DFT (PBEsol) predicts that hexagonal SnFe3(10-10) [P63/mmc] (4.6 Å thick film) has a nearest-neighbor distance averaged over all atoms of 2.402 Å, a z_max − z_min of the slab's atomic positions of 3.344 Å and a separation of the closest pair of atoms of 2.306 Å.
r2SCAN meta-GGA predicts that hexagonal Ga3RhIr2Mg3(10-10) [P-62m] (18.8 Å thick film) has a nearest-neighbor distance averaged over all atoms of 2.596 Å, a z_max − z_min of the slab's atomic positions of 17.45 Å and a separation of the closest pair of atoms of 2.472 Å.
r2SCAN meta-GGA predicts that orthorhombic CuPt2(001) [Pnma] (12.2 Å thick film) has a nearest-neighbor distance averaged over all atoms of 2.603 Å, a z_max − z_min of the slab's atomic positions of 10.60 Å and a separation of the closest pair of atoms of 2.565 Å.
r2SCAN meta-GGA gives the (010) surface of Na3SbCo2O6 [C2/m] (13.6 Å film) a nearest-neighbor distance averaged over all atoms of 2.096 Å, a z_max − z_min of the slab's atomic positions of 12.66 Å and a separation of the closest pair of atoms of 1.968 Å.
r2SCAN meta-GGA gives the (11-20) surface of Zr2Nb2CN3 [R3m] (6.4 Å film) a nearest-neighbor distance averaged over all atoms of 2.095 Å, a z_max − z_min of the slab's atomic positions of 4.818 Å and a separation of the closest pair of atoms of 1.997 Å.
r2SCAN meta-GGA gives trigonal Zr2HfS6(11-20) [P-3m1] (9.4 Å thick film) a nearest-neighbor distance averaged over all atoms of 2.486 Å, a z_max − z_min of the slab's atomic positions of 8.700 Å and a separation of the closest pair of atoms of 2.468 Å.
r2SCAN meta-GGA gives the (110) surface of Ta3Nb2Au [P4/mmm] (9.4 Å film) a nearest-neighbor distance averaged over all atoms of 2.748 Å, a z_max − z_min of the slab's atomic positions of 7.257 Å and a separation of the closest pair of atoms of 2.714 Å.
HSE06 hybrid DFT gives cubic CuMgP(110) [F-43m] (10.2 Å thick film) a nearest-neighbor distance averaged over all atoms of 2.467 Å, a z_max − z_min of the slab's atomic positions of 8.390 Å and a separation of the closest pair of atoms of 2.391 Å.
DFT (PBEsol) predicts that the (10-10) surface of YbFe2 [P63/mmc] (4.3 Å film) has a nearest-neighbor distance averaged over all atoms of 2.492 Å, a z_max − z_min of the slab's atomic positions of 3.382 Å and a separation of the closest pair of atoms of 2.249 Å.
r2SCAN meta-GGA predicts that monoclinic SnPd6Mg5(001) [P2/m] (13.2 Å thick film) has a nearest-neighbor distance averaged over all atoms of 2.704 Å, a z_max − z_min of the slab's atomic positions of 11.30 Å and a separation of the closest pair of atoms of 2.627 Å.
HSE06 hybrid DFT predicts that trigonal RhSrO6At(11-20) [P312] (5.4 Å thick film) has a nearest-neighbor distance averaged over all atoms of 1.930 Å, a z_max − z_min of the slab's atomic positions of 4.281 Å and a separation of the closest pair of atoms of 1.760 Å.
DFT (PBEsol) gives a (100)-cut slab of PtSiS (~9 Å thick, outermost S replaced by Te) a nearest-neighbor distance averaged over all atoms of 2.273 Å, a thickness excluding van der Waals radii of 8.201 Å and a first-neighbor distance from a substitutional site to the film's host atoms of 2.585 Å.
r2SCAN meta-GGA predicts that hexagonal Ga2CuAuO4(11-20) [P-6m2] (6.0 Å thick film) has a nearest-neighbor distance averaged over all atoms of 1.885 Å, a z_max − z_min of the slab's atomic positions of 4.665 Å and a separation of the closest pair of atoms of 1.831 Å.
r2SCAN meta-GGA gives the (001) surface of CuSn2 [Pnma] (11.7 Å film) a nearest-neighbor distance averaged over all atoms of 2.692 Å, a z_max − z_min of the slab's atomic positions of 10.20 Å and a separation of the closest pair of atoms of 2.616 Å.
r2SCAN meta-GGA predicts that tetragonal Ga2GeS(110) [I-42d] (15.8 Å thick film) has a nearest-neighbor distance averaged over all atoms of 2.405 Å, a z_max − z_min of the slab's atomic positions of 14.83 Å and a separation of the closest pair of atoms of 2.350 Å.
r2SCAN meta-GGA predicts that wurtzite cadmium selenide(10-10) (7.5 Å thick film) has a nearest-neighbor distance averaged over all atoms of 2.586 Å, a z_max − z_min of the slab's atomic positions of 5.571 Å and a separation of the closest pair of atoms of 2.545 Å.
HSE06+D3 gives a sheet of RhGaSe3 [P21/m] (2 layers) a nearest-neighbor distance averaged over all atoms of 2.411 Å, a thickness excluding van der Waals radii of 16.70 Å and a mean layer spacing of 9.812 Å.
HSE06 hybrid DFT gives the (100) surface of CdHg2S3 [Imm2] (6.2 Å film) a nearest-neighbor distance averaged over all atoms of 2.490 Å, a z_max − z_min of the slab's atomic positions of 4.455 Å and a separation of the closest pair of atoms of 2.454 Å.
r2SCAN meta-GGA gives orthorhombic NiCoSi(110) [Pnma] (5.9 Å thick film) a nearest-neighbor distance averaged over all atoms of 2.278 Å, a z_max − z_min of the slab's atomic positions of 5.129 Å and a separation of the closest pair of atoms of 2.223 Å.
r2SCAN meta-GGA predicts that tetragonal ordered HgS0.5Se0.5(110) [I-42d] (6.4 Å thick film) has a nearest-neighbor distance averaged over all atoms of 2.533 Å, a z_max − z_min of the slab's atomic positions of 4.766 Å and a separation of the closest pair of atoms of 2.480 Å.
r2SCAN meta-GGA gives hexagonal Ni2ScSb(11-20) [P63/mmc] (10.5 Å thick film) a nearest-neighbor distance averaged over all atoms of 2.549 Å, a z_max − z_min of the slab's atomic positions of 8.685 Å and a separation of the closest pair of atoms of 2.464 Å.
r2SCAN meta-GGA gives the (010) surface of FePt3Ga [C2/c] (14.5 Å film) a nearest-neighbor distance averaged over all atoms of 2.598 Å, a z_max − z_min of the slab's atomic positions of 13.01 Å and a separation of the closest pair of atoms of 2.544 Å.
r2SCAN meta-GGA predicts that monoclinic In2Ag3Ca2(100) [C2/m] (10.2 Å thick film) has a nearest-neighbor distance averaged over all atoms of 2.918 Å, a z_max − z_min of the slab's atomic positions of 8.483 Å and a separation of the closest pair of atoms of 2.781 Å.
HSE06 hybrid DFT gives tetragonal ordered Mg0.5Cd0.5S(100) [P-4m2] (10.2 Å thick film) a nearest-neighbor distance averaged over all atoms of 2.444 Å, a z_max − z_min of the slab's atomic positions of 8.466 Å and a separation of the closest pair of atoms of 2.369 Å.
r2SCAN meta-GGA gives orthorhombic Ga2Ta4C(100) [Pbam] (10.8 Å thick film) a nearest-neighbor distance averaged over all atoms of 2.296 Å, a z_max − z_min of the slab's atomic positions of 9.716 Å and a separation of the closest pair of atoms of 2.108 Å.
r2SCAN meta-GGA gives cubic Al2CuRu(110) [Fm-3m] (4.2 Å thick film) a nearest-neighbor distance averaged over all atoms of 2.553 Å, a z_max − z_min of the slab's atomic positions of 2.396 Å and a separation of the closest pair of atoms of 2.539 Å.
r2SCAN meta-GGA gives rhombohedral In4CuPt2(11-20) [R-3m] (6.4 Å thick film) a nearest-neighbor distance averaged over all atoms of 2.655 Å, a z_max − z_min of the slab's atomic positions of 4.573 Å and a separation of the closest pair of atoms of 2.587 Å.
r2SCAN meta-GGA gives rhombohedral Pd2PtGe4(11-20) [R-3m] (9.8 Å thick film) a nearest-neighbor distance averaged over all atoms of 2.483 Å, a z_max − z_min of the slab's atomic positions of 8.173 Å and a separation of the closest pair of atoms of 2.430 Å.
HSE06 hybrid DFT predicts that the (010) surface of SrAu2SiSe4 [I222] (11.6 Å film) has a nearest-neighbor distance averaged over all atoms of 2.437 Å, a z_max − z_min of the slab's atomic positions of 10.74 Å and a separation of the closest pair of atoms of 2.293 Å.
DFT (PBEsol) predicts that cubic CmAs(001) [Fm-3m] (11.6 Å thick film) has a nearest-neighbor distance averaged over all atoms of 2.879 Å, a z_max − z_min of the slab's atomic positions of 8.843 Å and a separation of the closest pair of atoms of 2.848 Å.
r2SCAN meta-GGA predicts that hexagonal GaZnMg(11-20) [P-6m2] (8.7 Å thick film) has a nearest-neighbor distance averaged over all atoms of 2.668 Å, a z_max − z_min of the slab's atomic positions of 6.888 Å and a separation of the closest pair of atoms of 2.527 Å.
r2SCAN meta-GGA predicts that tetragonal ordered Ta0.8Nb0.2Ir(110) [P4/mmm] (8.1 Å thick film) has a nearest-neighbor distance averaged over all atoms of 2.676 Å, a z_max − z_min of the slab's atomic positions of 6.284 Å and a separation of the closest pair of atoms of 2.602 Å.